Calculated properties

LAK on r2SCAN geometries predicts that GaN (P63mc) with Ge on 2.78% of the N sites (1.2×10²¹ cm⁻³) (periodic array of neutral dopants, at the undoped r2SCAN lattice, no spin-orbit coupling) (remark: not checked against measurements; the valence band edge is ill-defined) has an energy of the lowest majority-spin VBM-derived level relative to the undoped VBM of -0.132 eV, a spectral weight carried by the lowest level split from the top of the valence band, for majority spin of 75 %, a ΔE_VBM (doped − undoped, 2nd-lowest sublevel, maj. spin) of 1.066 eV and a 2nd-lowest Ev sublevel spectral weight (majority spin) of 18 %.

HSE06 on r2SCAN geometries predicts that rhombohedral InGaZnO4 (R3m) with Mg substituting for 25% of the Zn (3.1×10²¹ dopants per cm³) (crystal with separate Ga and Zn layers, neutral dopants in a periodic supercell, undoped r2SCAN lattice parameters, without SOC) (remark: not checked against measurements) has a ΔE on doping of the lowest split VBM level of -0.438 eV, a SW of the lowest VBM sublevel of 8 %, an Ev(doped) − Ev(undoped) for the second-lowest sublevel of the split edge of -0.154 eV and a spectral weight of the second-lowest sublevel of the split valence band edge of 78 %.

HSE06 on r2SCAN geometries gives heavily B-doped 4H-SiC (P6_3mc) with 2.08% substitution on the C sublattice (1.0×10²¹ cm⁻³) (periodic supercell, dopant charge state q = 0, k site next to 4 Si, undoped r2SCAN cell parameters, site point group 3m, SOC not included) (remark: not checked against measurements; another form is close in energy, and other methods may prefer it; its carriers are neither clearly free nor bound; the valence band edge is ill-defined) a shift of the lowest minority-spin VBM-derived level upon doping of -0.299 eV, a spectral weight of the lowest minority-spin level formed by the splitting of the top of the valence band of 31 %, an energy of the second-lowest minority-spin VBM-derived level relative to the undoped VBM of 0.400 eV and a minority-spin spectral weight of the second-lowest VBM sublevel of 66 %.

HSE06 on r2SCAN geometries gives rhombohedral InGaZnO4 (R3m) with Sn substituting for 25% of the Zn (3.1×10²¹ dopants per cm³) (crystal with separate Ga and Zn layers, neutral dopants in a periodic supercell, undoped r2SCAN lattice parameters, without SOC) (remark: not checked against measurements; the valence band edge is ill-defined) a ΔE on doping of the lowest split VBM level of -0.505 eV, a SW of the lowest VBM sublevel of 32 %, an Ev(doped) − Ev(undoped) for the second-lowest sublevel of the split edge of -0.312 eV and a spectral weight of the second-lowest sublevel of the split valence band edge of 46 %.

r²SCAN predicts that β-Ga2O3:Br (C2/m) with [Br] = 3.2×10²¹ cm⁻³ (5.56% of the O sites) (periodic array of neutral dopants, site beside 3 Ga (1 of them tetrahedral), at the undoped r2SCAN lattice, no spin-orbit coupling) (remark: not checked against measurements; forms that distort the whole host were lower) has a ΔE on doping of the lowest split VBM level of -0.388 eV, a SW of the lowest VBM sublevel of 9 %, an Ev(doped) − Ev(undoped) for the second-lowest sublevel of the split edge of -0.328 eV, a spectral weight of the second-lowest sublevel of the split valence band edge of 14 %, a shift on doping of the third-lowest level into which the valence band edge splits of 0.260 eV and a spectral weight of the third-lowest level into which the valence band edge splits of 63 %.

LAK on r2SCAN geometries gives In-doped Si3Ge (P-4m2, 6.25% of Ge sites substituted, 7.5×10²⁰ cm⁻³) (periodically doped ordered alloy, neutral impurities, r2SCAN cell parameters from before doping, excluding SOC) (remark: not checked against measurements) a ΔE on doping of the lowest split VBM level of -0.804 eV, a SW of the lowest VBM sublevel of 9 %, an Ev(doped) − Ev(undoped) for the second-lowest sublevel of the split edge of 0.172 eV and a spectral weight of the second-lowest sublevel of the split valence band edge of 89 %.

TASK on r2SCAN geometries gives In-doped Si3Ge (P-4m2, 1.56% of Ge sites substituted, 1.9×10²⁰ cm⁻³) (periodically doped ordered alloy, neutral impurities, r2SCAN cell parameters from before doping, excluding SOC) (remark: not checked against measurements) a ΔE on doping of the lowest split VBM level of -0.226 eV, a SW of the lowest VBM sublevel of 15 %, an Ev(doped) − Ev(undoped) for the second-lowest sublevel of the split edge of 0.080 eV and a spectral weight of the second-lowest sublevel of the split valence band edge of 84 %.

LAK on r2SCAN geometries gives ZnO (P63mc) with Sn on 6.25% of the Zn sites (2.6×10²¹ cm⁻³) (periodic array of neutral dopants, at the undoped r2SCAN lattice, no spin-orbit coupling) (remark: not checked against measurements) a ΔE on doping of the lowest split VBM level of -0.504 eV, a SW of the lowest VBM sublevel of 8 %, an Ev(doped) − Ev(undoped) for the second-lowest sublevel of the split edge of 0.073 eV and a spectral weight of the second-lowest sublevel of the split valence band edge of 74 %.

r²SCAN predicts that silicon-doped SnO2 (P42/mnm) with [Si_Sn] = 8.6×10²⁰ cm⁻³ (3.12% of that sublattice) (periodic neutral impurities, r2SCAN lattice of the undoped host, spin-orbit coupling neglected) (remark: not checked against measurements) has a ΔE on doping of the lowest split VBM level of -0.192 eV, a SW of the lowest VBM sublevel of 16 %, an Ev(doped) − Ev(undoped) for the second-lowest sublevel of the split edge of 0.121 eV and a spectral weight of the second-lowest sublevel of the split valence band edge of 82 %.

LAK on r2SCAN geometries gives 1.5×10²¹ cm⁻³ N-doped Si3Ge (P-4m2 host, Ge-site dopant fraction 12.5%) (ordered alloy, periodic array of neutral dopants, at the undoped r2SCAN lattice, site symmetry m, no spin-orbit coupling) (remark: not checked against measurements; another form is close in energy, and other methods may prefer it) a shift of the lowest minority-spin VBM-derived level upon doping of -0.132 eV, a spectral weight of the lowest minority-spin level formed by the splitting of the top of the valence band of 49 %, an energy of the second-lowest minority-spin VBM-derived level relative to the undoped VBM of -0.009 eV and a minority-spin spectral weight of the second-lowest VBM sublevel of 30 %.

TASK on r2SCAN+rVV10 geometries gives N-doped 2H-WSe2 (P63/mmc) with 1.56% of Se sites substituted (5.0×10²⁰ cm⁻³) (layered bulk, neutral dopants in a periodic supercell, undoped r2SCAN+rVV10 lattice parameters, without SOC) (remark: not checked against measurements; its carriers are neither clearly free nor bound; the valence band edge is ill-defined) a shift of the lowest minority-spin VBM-derived level upon doping of -0.450 eV, a spectral weight of the lowest minority-spin level formed by the splitting of the top of the valence band of 26 %, an energy of the second-lowest minority-spin VBM-derived level relative to the undoped VBM of 0.250 eV and a minority-spin spectral weight of the second-lowest VBM sublevel of 71 %.

LAK on r2SCAN geometries predicts that Ge-substituted GaN (P63mc, Ga-site dopant fraction 1.39%, dopant density 6.1×10²⁰ cm⁻³) (periodic neutral impurities, r2SCAN lattice of the undoped host, spin-orbit coupling neglected) (remark: not checked against measurements) has a ΔE on doping of the lowest split VBM level of -0.342 eV, a SW of the lowest VBM sublevel of 8 %, an Ev(doped) − Ev(undoped) for the second-lowest sublevel of the split edge of -0.004 eV and a spectral weight of the second-lowest sublevel of the split valence band edge of 91 %.

TASK on r2SCAN geometries gives In2O3 (Ia-3) with Nb on 3.12% of the In sites (9.5×10²⁰ cm⁻³) (periodic array of neutral dopants, site beside 6 O, at the undoped r2SCAN lattice, site symmetry 2, no spin-orbit coupling) (remark: not checked against measurements; another form is close in energy, and other methods may prefer it; its carriers are neither clearly free nor bound) a ΔE on doping of the lowest split VBM level of -0.297 eV, a SW of the lowest VBM sublevel of 7 %, an Ev(doped) − Ev(undoped) for the second-lowest sublevel of the split edge of -0.061 eV and a spectral weight of the second-lowest sublevel of the split valence band edge of 82 %.

TASK on r2SCAN geometries gives Ge-substituted InAs (F-43m, As-site dopant fraction 6.25%, dopant concentration 1.1×10²¹ cm⁻³) (neutral dopants in a periodic supercell, lattice constants fixed at the undoped r2SCAN+rVV10 values, without SOC) (remark: not checked against measurements) a ΔE on doping of the lowest split VBM level of -0.709 eV, a SW of the lowest VBM sublevel of 7 %, an Ev(doped) − Ev(undoped) for the second-lowest sublevel of the split edge of 0.205 eV and a spectral weight of the second-lowest sublevel of the split valence band edge of 92 %.

r²SCAN gives bulk SnO2 (P42/mnm) in which S substitutes for 2.08 mol% of the O (dopant density 1.1×10²¹ cm⁻³) (periodic array of neutral dopants, at the undoped r2SCAN lattice, site symmetry m, no spin-orbit coupling) (remark: not checked against measurements; another form is close in energy, and other methods may prefer it; the valence band edge is ill-defined) a ΔE on doping of the lowest split VBM level of -0.111 eV, a SW of the lowest VBM sublevel of 74 %, an Ev(doped) − Ev(undoped) for the second-lowest sublevel of the split edge of 0.342 eV and a spectral weight of the second-lowest sublevel of the split valence band edge of 19 %.

LAK on r2SCAN geometries gives In2O3:W (Ia-3, 6.25% of In sites, [W] = 1.9×10²¹ cm⁻³) (uncharged dopants in a regular array, each next to 6 oxygen atoms, r2SCAN lattice as before doping, point symmetry 2 at the dopant, SOC ignored) (remark: not checked against measurements; another form is close in energy, and other methods may prefer it) an energy of the lowest majority-spin VBM-derived level relative to the undoped VBM of -0.177 eV, a spectral weight carried by the lowest level split from the top of the valence band, for majority spin of 41 %, a ΔE_VBM (doped − undoped, 2nd-lowest sublevel, maj. spin) of -0.085 eV and a 2nd-lowest Ev sublevel spectral weight (majority spin) of 44 %.